Calculated properties

amorphous InGaZnO₄ (a-InGaZnO₄), O atom (bonded to 3 Ga; 3.17 Å from the defect) at interstitial H (charge -1; as H on metal; nearest metals Zn at 1.7 Å, In at 1.9 Å, Zn at 2.7 Å, In at 2.9 Å and Ga at 3.3 Å) | DFT (r2SCAN) (remark: such values missed their lab check; a learned potential made the glass; usually not the lowest form at this charge; includes a lasting rearrangement of the glass) | ¹⁷O C_Q 4.85 MHz | electric field gradient asymmetry parameter 0.50
α-cristobalite SiO₂(101) with 4.9 Q3 silanols (single Si-OH) per nm², reaction O-InMe2* + O3 → O-InMe(OOOMe)* (oxidant's insertion; following O-H* + InMe3 → O-InMe2* + CH4; the grafted In is bonded to one O and one OH of the surface), 1.63 nm² cell | RPBE//r2SCAN+rVV10 (remark: not checked against measurements; one determinant describes ozone poorly) | ΔE_TS with reactants at infinite separation as reference 0.02 eV | barrier for the reverse reaction 1.88 eV
clean (110) facet of Mo, reaction MoOCl4 → MoOCl3* + Cl*, 1.12 nm² cell | rev-vdW-DF2//r2SCAN+rVV10 (remark: not checked against measurements) | reaction energy to the adsorbed products, relative to the separated reactants -6.48 eV
SrTiO₃ in its perovskite form, (110) film at +0.5% biaxial strain, space group P1, pseudocubic axes a ≤ b, single domain at 0 K and fixed strain | r2SCAN+rVV10 with PBEsol's Born charges and ε∞ (remark: this method missed its lab check; functionals disagree on how polar it is; seems to include a switch that may be irreversible; the cell is polar, so this may be a frozen ferroelectric's response; its symmetry isn't settled; omits the quantum motion that keeps real SrTiO3 non-polar) | out-of-plane dielectric constant between fields of ±1 MV/cm 275 | out-of-plane polarization change ΔP_⊥ under a field of 1 MV/cm applied in the stiffer sense 13.96 μC/cm² | electrostatic energy density stored at 1 MV/cm in the dielectrically stiffer direction along the film normal 5.27 J/cm³
CH3C(C)O adsorbed on Ru(10-15) | r2SCAN+rVV10//rev-vdW-DF2 (remark: the same calculation in rev-vdW-DF2 missed its lab check) | reaction energy to form it from the gases CH₄, H₂O and H₂ 1.84 eV
β-silicon nitride, O dopant on a N site neighboring a Mg dopant on a Si site, charge +1, spin 1, on the N site with 3 Si at a mean 1.74 Å, about C1 symmetry, nucleus: Si with 4 N at 1.72 to 1.74 Å, 4.11 Å from the atom with the most spin, mean of 2 alike | hybrid DFT (HSE06) | Voronoi atomic spin population ρ 0.000 electrons | s-orbital spin population in the atom's PAW sphere -0.003 electrons | atomic p spin population ρ_p (PAW sphere) -0.007 electrons | d-orbital spin population in the atom's PAW sphere 0.005 electrons
a-HfO₂ with an OH site density of 6.7 sites/nm², reaction MoO2Cl2 → MoO2Cl* + Cl* at a full inhibitor layer of trimethoxy(propyl)silane (bound by Si(nPr)(OMe)3 + H* → SiC5H13O2* + CH4O; 2.5 per nm²), 1.19 nm² cell, gas at 10 Pa | transition-state theory on HSE06-D3(BJ)//r2SCAN+rVV10 (remark: not checked against measurements; from a constrained structure, not a true saddle; one patch of a glass that a learned potential made; the top may be a constrained point on the way into the layer; with estimated vibrations) | Arrhenius activation energy for reaction from the adsorbed state (400 °C) 0.22 eV | lg(k/s⁻¹) for the reaction starting from the adsorbed state, 400 °C 10.5 | log10 of the forward rate per site in s⁻¹ at 400 °C, ignoring the reverse reaction 0.8
HZO (HfZrO₄) in Pc, Cr dopant on a Hf site, an ordered alloy, in its lowest form at each charge | hybrid DFT (HSE06) (remark: the supercell may bias an open shell's anisotropy; not checked against measurements) | ΔE_f (q = -2, E_F = E_VBM) at a hydrostatic volume change ΔV/V_0 = -1.5% 64 meV | ΔE_f (q = -2, E_F = E_VBM) at a hydrostatic volume change ΔV/V_0 = +1.5% -62 meV | ΔE_form (-2% biaxial strain, (001) plane, q = -2, E_F at VBM) -37 meV | ΔE_form (+2% biaxial strain, (001) plane, q = -2, E_F at VBM) -31 meV | ΔE^f (q = -2, E_F = E_v, σ ∥ [100], ε = -1%) -30 meV | ΔE^f (q = -2, E_F = E_v, σ ∥ [100], ε = +1%) 23 meV